Simulation summary

compound & symmetry & case & theory & remark & result & lab value \\
\hline
CaPd2O2(SeO4) & P21/m & - & r2SCAN meta-GGA & - & formation energy from the elements -1.20 eV per atom & - \\
K$_{8}$MnGa$_{7}$O$_{16}$(OH)$_{4}$ & P1 & - & r2SCAN meta-GGA & - & density 3.25 g/cc; energy relative to the most stable decomposition products 25 meV per atom; cohesion energy 4.19 eV per atom & - \\
SnAt$_{2}$ (10$\bar{1}$3) & P$\bar{3}$m1 & - & r2SCAN meta-GGA & - & γ$_{surf}$ 0.10 J m-2 & - \\
Li$_{3}$WO$_{4}$(OH) & P1 & (010)-oriented surface & r2SCAN meta-GGA & - & γ$_{surf}$ 0.43 J m-2 & - \\
In$_{3}$NbS$_{6}$ & Imm2 & - & r2SCAN+rVV10 & - & formation energy from the elements -0.90 eV per atom & - \\
Fe$_{6}$In$_{7}$GaO$_{21}$ & Pm & - & r2SCAN+U & - & magnetic moment per atom 0.00 μB/atom & - \\
CoHf$_{2}$Se$_{6}$ & R$\bar{3}$m & - & r2SCAN+rVV10 & - & atomic volume 22.3 A^3/atom & - \\
LuTh3Cr8Al6C6 & Cm & - & r2SCAN meta-GGA & - & formation energy from the elements -0.30 eV per atom & - \\
Ti$_{2}$MoN$_{4}$ & P2/m & - & r2SCAN meta-GGA & - & formation energy from the elements -1.30 eV per atom & - \\
ScIn4N5 & P3m1 & - & r2SCAN meta-GGA & - & density 6.23 g/cc; energy relative to the most stable decomposition products 55 meV per atom; cohesion energy 4.22 eV per atom & - \\
vanadium nitride (10$\bar{1}$4) & P6$_{3}$/mmc & - & r2SCAN meta-GGA & - & WF 3.60 eV & VN (Fm-3m): work function 2.75 eV (thermionic emission) \\
SrV$_{3}$Si$_{2}$ & P4/mmm & - & r2SCAN meta-GGA & - & density 4.94 g/cc; energy relative to the most stable decomposition products 274 meV per atom; cohesion energy 4.47 eV per atom; N(E$_{F}$) 0.35 per eV per atom & - \\
NbSbS$_{3}$ (001) & Pnma & - & r2SCAN+rVV10 & - & γ$_{surf}$ 0.29 J m-2 & - \\
Ti$_{3}$Rh$_{2}$ & P4/mmm & - & r2SCAN meta-GGA & - & density 7.67 g/cc; energy relative to the most stable decomposition products 70 meV per atom; cohesion energy 5.64 eV per atom; N(E$_{F}$) 0.92 per eV per atom & - \\
Y7Ge & C2/m & - & r2SCAN meta-GGA & the magnetic order is undecided & magnetic moment per atom 0.00 μB/atom & - \\
Y$_{2}$In$_{3}$N$_{5}$ & P31m & - & r2SCAN meta-GGA & - & magnetic moment per atom 0.00 μB/atom & - \\